Calculations on Si (Pm-3m) with PBE yield an elastic modulus C44 of 12.45 GPa and a Poisson's ratio (Voigt–Reuss–Hill average) of 0.373. Experimentally, Si (phase not stated) has a Poisson's ratio of 0.22 (isotropic average). With PBE+D3(BJ), we obtain for ordered AlTe0.5Se0.5 (R3m, no. 160) (remark: doubtful) an average electron effective mass of 0.39 m₀. With GW (G0W0@PBE), we obtain for K2Be2AsBi (P-6m2) a calculated Eg of 0.66 eV. With PBE, we obtain for ZrWSe8 (P422, no. 89) a heat of formation of -0.49 eV per atom. Calculations on ScAl3C3 (P6_3/mmc, no. 194) (uniaxial strain ∥ [0001]: +1%, transverse dimensions constant) with r2SCAN yield a minimum optical phonon frequency ω_min at the Γ point (imaginary modes negative) of 62.92 cm-1. With PBE, we obtain for AlSb (Cmcm, no. 63) (under uniaxial strain of +1.5% in the [010] direction) a minimum optical phonon frequency ω_min at the Γ point (imaginary modes negative) of 66.18 cm-1. Calculations on WTaAl10 (P312, no. 149) with EAM (force field) (remark: without LO-TO splitting) yield a top zone-centre optical mode of 285 cm-1. With PBEsol, we obtain for Pb2SnSeTe2 (Imm2) (-1.6% biaxial strain in the (010) plane) an E(ε) − E(0) of 7.181 meV/atom and a ⟨σ∥⟩ (tension positive) of -2.411 GPa.